Simulation summary

Crystal & Symmetry & System & Theory & Result \\
\hline
W2Se3Te & Cm & - & HISS & theoretical bandgap energy 1.46 eV \\
Zn5S2SeTe2 & R3m & +1.5% uniaxial strain along [1-100] & r²SCAN & theoretical minimum direct energy gap 0.800 eV \\
CoNiCu & P4mm & - & GGA-PBEsol & net magnetization 0.71 μB per atom \\
Ti2AgZn & No. 139 & - & PET-OMat-S (machine-learned potential) & bulk modulus B0 98 GPa \\
HfZrTiS6 & Cm & +1.2% uniaxial strain along [010] & DD-RSH-CAM & theoretical bandgap energy 1.43 eV \\
Rb2LaYO4 & No. 10 & - & CAM-B3LYP & Debye temperature (elastic) 362.2 K \\
RbCdAsBr3Cl3 & No. 1 & - & HSE & theoretical bandgap energy 4.08 eV \\
GeS2O8 & No. 12 & - & DFT-LDA & volume per atom 12.1 Å^3/atom \\